Computed values

LAK on r2SCAN geometries gives an O atom (bonded to 1 In, 1 Ga and 1 Zn; 3.66 Å from the defect) at interstitial H (charge -1; as H on metal; nearest metals In at 1.8 Å, Ga at 2.7 Å, Zn at 2.9 Å, Ga at 2.9 Å and In at 2.9 Å) in InGaZnO4 quenched into the amorphous state at 3 K ps⁻¹ (remark: such values missed their lab check; a learned potential made the glass; usually not the lowest form at this charge; includes a lasting rearrangement of the glass) a ¹⁷O quadrupole coupling constant (C_Q) of 5.47 MHz.
LAK on r2SCAN geometries gives an O atom (bonded to 1 In, 1 Ga and 2 Zn at 1.91 to 2.08 Å) in amorphous indium gallium zinc oxide with an atomic ratio of In:Ga:Zn = 2:2:1 (defect-free, melt-quenched sample 2) (remark: such values missed their lab check; a learned potential made the glass) a ¹⁷O quadrupole coupling constant (C_Q) of -1.89 MHz.
r2SCAN predicts that an O atom (bonded to 3 In; 3.67 Å from the defect) at an O vacancy (charge 0; the missing O was bonded to 4 In; nearest metals In at 2.1 Å, In at 2.2 Å, In at 2.6 Å, In at 2.7 Å and Zn at 3.3 Å) in amorphous oxide of In and Zn in the atomic ratio 5:1 (remark: such values missed their lab check; a learned potential made the glass; the structure isn't a minimum in HSE06) has a ¹⁷O quadrupole coupling constant (C_Q) of 5.42 MHz and an electric-field-gradient (EFG) asymmetry η of 0.63.
r2SCAN gives an O atom (bonded to 3 In; 3.13 Å from the defect) at an O vacancy (charge +2; the missing O was bonded to 3 In and 1 Zn; nearest metals Zn at 2.1 Å, In at 2.2 Å, In at 2.8 Å, In at 2.9 Å and Ga at 3.1 Å) in amorphous In-Ga-Zn oxide (In:Ga:Zn = 2:1:1) (remark: such values missed their lab check; a learned potential made the glass; includes a lasting rearrangement of the glass) a ¹⁷O quadrupole coupling constant (C_Q) of 4.09 MHz and an electric-field-gradient (EFG) asymmetry η of 0.76.
r2SCAN gives an O atom (neighbours Zn at 1.89 Å (which has 3 O), Zn at 2.05 Å (5 O), Zn at 2.06 Å (4 O), Zn at 2.15 Å (4 O); 2.86 Å from the defect) at an O vacancy (charge 0; the missing O was bonded to 4 Zn; nearest metals Zn at 1.7 Å, Zn at 1.8 Å, Zn at 2.0 Å, Zn at 2.1 Å and Zn at 2.8 Å) in amorphous indium gallium zinc oxide with an atomic ratio of In:Ga:Zn = 1:1:4 (remark: such values missed their lab check; a learned potential made the glass) a ¹⁷O quadrupole coupling constant (C_Q) of -3.24 MHz and an electric-field-gradient (EFG) asymmetry η of 0.84.
r2SCAN gives an O atom (bonded to 2 Ga and 1 Zn; 2.94 Å from the defect) at an O vacancy holding one H (charge -1; as H on metal; the missing O was bonded to 2 Ga and 1 Zn; nearest metals Zn at 1.2 Å, Ga at 1.8 Å, Ga at 2.2 Å, Zn at 3.1 Å and Zn at 3.6 Å) in amorphous In-Ga-Zn oxide (In:Ga:Zn = 1:3:2) (remark: such values missed their lab check; a learned potential made the glass; metals trap two of the electrons, and in HSE06 such forms are almost never as stable as charge +1; includes a lasting rearrangement of the glass) a ¹⁷O quadrupole coupling constant (C_Q) of 4.33 MHz and an electric-field-gradient (EFG) asymmetry η of 0.86.
LAK on r2SCAN geometries predicts that an O atom (bonded to 3 In; 3.72 Å from the defect) at interstitial H (charge -1; as H on metal; nearest metals In at 1.8 Å, In at 1.8 Å, In at 3.2 Å, In at 3.3 Å and In at 3.5 Å) in amorphous indium gallium zinc oxide with an atomic ratio of In:Ga:Zn = 10:1:1 (remark: such values missed their lab check; a learned potential made the glass; usually not the lowest form at this charge; includes a lasting rearrangement of the glass) has a ¹⁷O quadrupole coupling constant (C_Q) of 4.97 MHz.